{"compound": "Pd6AuZn", "space_group": "C2/m", "method": "r²SCAN", "N(EF) [per eV per atom]": 0.93}
{"compound": "Cu3MgO4", "space_group": "Pmm2", "method": "r²SCAN", "E_form [eV/atom]": -1.3}
{"compound": "YNi2As2", "space_group": "I4/mmm", "method": "r²SCAN", "worst-axis ρ0λ [×10⁻¹⁶ Ω m²]": 17.9}
{"compound": "KCuAsO4", "space_group": "I-4", "method": "r2SCAN+U", "average volume per atom [Å^3/atom]": 16}
{"compound": "Hf2ZrSi", "space_group": "Cmcm", "method": "r²SCAN", "real dielectric function ε1(633 nm)": -1.6, "imaginary part of the dielectric function at 633 nm": 23}
{"compound": "Zn4Ta2O9", "space_group": "P-1", "method": "r²SCAN", "occupation n_3d per Zn atom": 9.9, "occupied Zn 3d band centre relative to the VBM [eV]": -4.47, "occupation n_5d per Ta atom": 2.3, "occupied Ta 5d band centre relative to the VBM [eV]": -4.15, "occupation n_2p per O atom": 5.1, "occupied O 2p band centre relative to the VBM [eV]": -2.83}
{"compound": "Hf2CoSn2", "space_group": "C2/m", "method": "r²SCAN", "Hf 5d PDOS at EF (states/eV/Hf atom)": 0.62, "Co 3d PDOS at EF (states/eV/Co atom)": 0.71, "Sn 5s PDOS at EF (states/eV/Sn atom)": 0.016, "Sn 5p PDOS at EF (states/eV/Sn atom)": 0.17}
{"compound": "LaCe3Ac4N8", "space_group": "R-3m", "method": "r²SCAN", "computed band gap with SOC [eV]": 0.00}
{"compound": "Cs2PtPa3O12", "space_group": "R-3m", "method": "r²SCAN", "effective mass of holes in the a–b plane [m₀]": 7.7, "c-axis hole mass mh,c [m₀]": 2.8}
{"compound": "Zr2BiS", "space_group": "R3m", "method": "r²SCAN", "Zr 4d PDOS at EF (states/eV/Zr atom)": 0.94, "Bi 6s PDOS at EF (states/eV/Bi atom)": 0.031, "Bi 6p PDOS at EF (states/eV/Bi atom)": 0.18, "S 3p PDOS at EF (states/eV/S atom)": 0.070}
{"compound": "LiNiOF2", "space_group": "P21/c", "method": "HSE", "computed Eg [eV]": 4.8}
{"compound": "MgAuZn", "space_group": "P-62m", "method": "r²SCAN", "unscreened free-electron (Drude) plasma energy [eV]": 6.12, "lowest bare plasma energy over all polarisations [eV]": 5.99, "energy of the lowest plasmon mode [eV]": 9.35, "−ε′/ε″ (633 nm)": 1.6, "solar absorptance αs (opaque) [%]": 16, "T_lum (film thickness 10 nm) [%]": 22}
{"compound": "rocksalt-derived Mg2NbN3", "space_group": "C2/m", "method": "r²SCAN", "⟨q_Bader⟩(Mg) [e]": 1.72, "⟨q_Bader⟩(Nb) [e]": 2.46, "⟨q_Bader⟩(N) [e]": -1.97}
{"compound": "Ca3RhIn3Ge2", "space_group": "P-62m", "method": "r²SCAN", "average interband ε₂ between 800 and 2500 nm": 20}
{"compound": "SrCa3Pd", "space_group": "Pm", "method": "r²SCAN", "N(EF) [per eV per atom]": 0.74}
{"compound": "Sr2YMnS5", "space_group": "Cmc21", "method": "r²SCAN", "electron density-of-states effective mass [m₀]": 4.6, "300 K effective density of conduction-band states NC [cm^-3]": 2.4e+20, "energy separation to the next conduction band of the same spin [eV]": 0.05, "hole mass [m₀]": 3.5, "density of states effective mass of holes [m₀]": 3.4, "300 K effective density of valence-band states NV [cm^-3]": 1.6e+20}